Calculated properties

When a (110)-oriented tetragonal AlPt2Mn surface (space group #123) (thickness t = 4.0 Å) is calculated with DFT (PBEsol) (remark: not the ground state), the nearest-neighbor distance averaged over all atoms is 2.605 Å, the extent of the slab's atomic coordinates along the surface normal is 2.351 Å and the smallest interatomic separation is 2.563 Å.
When the (101) surface of Nb4VMn5 (space group P4/mmm) (8.8 Å film) is calculated with DFT (r2SCAN), the nearest-neighbor distance averaged over all atoms is 2.457 Å, the extent of the slab's atomic coordinates along the surface normal is 8.057 Å and the smallest interatomic separation is 2.262 Å.
We ran DFT (r2SCAN) on a (11-20)-oriented trigonal Sc3Sb2S surface (space group #164) (thickness t = 7.8 Å) and found that its nearest-neighbor distance averaged over all atoms is 2.704 Å, its extent of the slab's atomic coordinates along the surface normal is 6.631 Å and its smallest interatomic separation is 2.536 Å.
We ran DFT (r2SCAN) on a (100)-oriented orthorhombic ZnCu2Y surface (space group #62) (thickness t = 6.8 Å) and found that its nearest-neighbor distance averaged over all atoms is 2.525 Å, its extent of the slab's atomic coordinates along the surface normal is 5.766 Å and its smallest interatomic separation is 2.443 Å.
We ran DFT (r2SCAN) on the (110) surface of Mg4ScRh5 (space group P4/mmm) (4.4 Å film) and found that its nearest-neighbor distance averaged over all atoms is 2.604 Å, its extent of the slab's atomic coordinates along the surface normal is 3.059 Å and its smallest interatomic separation is 2.563 Å.
We ran DFT (r2SCAN) on a (100)-oriented tetragonal NiRuScSi2 surface (space group #119) (thickness t = 7.7 Å) and found that its nearest-neighbor distance averaged over all atoms is 2.394 Å, its extent of the slab's atomic coordinates along the surface normal is 6.031 Å and its smallest interatomic separation is 2.241 Å.
When the (110) surface of Zn3Al (space group P4/mmm) (7.8 Å film) is calculated with DFT (r2SCAN), the nearest-neighbor distance averaged over all atoms is 2.714 Å, the extent of the slab's atomic coordinates along the surface normal is 6.194 Å and the smallest interatomic separation is 2.689 Å.
When a (010)-oriented monoclinic Pt2BaAsSb surface (space group #11) (thickness t = 4.6 Å) is calculated with DFT (r2SCAN), the nearest-neighbor distance averaged over all atoms is 2.701 Å, the extent of the slab's atomic coordinates along the surface normal is 2.958 Å and the smallest interatomic separation is 2.485 Å.
When a (11-20)-oriented rhombohedral PbCuF6 surface (space group #148) (thickness t = 10.8 Å) is calculated with DFT (r2SCAN), the nearest-neighbor distance averaged over all atoms is 1.943 Å, the extent of the slab's atomic coordinates along the surface normal is 11.29 Å and the smallest interatomic separation is 1.759 Å.
We ran DFT (r2SCAN) on a (110)-oriented tetragonal W4VTa surface (space group #123) (thickness t = 8.9 Å) and found that its nearest-neighbor distance averaged over all atoms is 2.648 Å, its extent of the slab's atomic coordinates along the surface normal is 6.755 Å and its smallest interatomic separation is 2.594 Å.
When an ultrathin sheet of rhombohedral La2GeI2 (space group #166) (thickness of 2 layers) is calculated with rev-vdW-DF2, the nearest-neighbor distance averaged over all atoms is 3.161 Å, the geometric thickness (center to center of the outermost atoms) is 18.27 Å and the average spacing between neighboring layers is 10.79 Å.
We ran DFT (r2SCAN) on a (10-10)-oriented hexagonal Al3In2PdY3 surface (space group #189) (thickness t = 12.3 Å) and found that its nearest-neighbor distance averaged over all atoms is 2.807 Å, its extent of the slab's atomic coordinates along the surface normal is 10.93 Å and its smallest interatomic separation is 2.678 Å.
When a (001)-oriented monoclinic In5Cu2Sr surface (space group #12) (thickness t = 4.0 Å) is calculated with DFT (r2SCAN), the nearest-neighbor distance averaged over all atoms is 2.696 Å, the extent of the slab's atomic coordinates along the surface normal is 2.705 Å and the smallest interatomic separation is 2.586 Å.
We ran HSE06+D3 on an ultrathin sheet of monoclinic BiInS (space group #12) (1-layer slab) and found that its nearest-neighbor distance averaged over all atoms is 2.653 Å, its geometric thickness (center to center of the outermost atoms) is 3.108 Å, its cell parameter a is 4.063 Å and its cell parameter along the b axis is 7.972 Å.
When a (11-20)-oriented trigonal Al2CuCo3 surface (space group #156) (thickness t = 5.2 Å) is calculated with DFT (PBEsol), the nearest-neighbor distance averaged over all atoms is 2.363 Å, the extent of the slab's atomic coordinates along the surface normal is 4.284 Å and the smallest interatomic separation is 2.299 Å.
When a (311)-oriented gamma′-Co3Ti surface (thickness t = 4.3 Å) is calculated with DFT (r2SCAN) (remark: doubtful), the nearest-neighbor distance averaged over all atoms is 2.341 Å, the extent of the slab's atomic coordinates along the surface normal is 3.203 Å and the smallest interatomic separation is 2.278 Å.